When the (100) facet of NiAgCu$_2$ [#119] (thickness t = 3.7 Å) is calculated with EAM (force field), the γ$_{surf}$ is 1.4 J/m^2. We ran PBEsol on the (110) facet of CoAgAl$_2$ [#123] (thickness t = 6.1 Å) and found that its γ$_{surf}$ is 1.7 J/m^2. When the (10-10) surface of Ta2NbC3 [P-3m1] (11.0 Å film) is calculated with PBE, the γ$_{surf}$ is 3.2 J/m^2. We ran PBE on the (100) facet of Fe$_2$Co$_5$ [#12] (thickness t = 7.9 Å) and found that its γ$_{surf}$ is 2.7 J/m^2.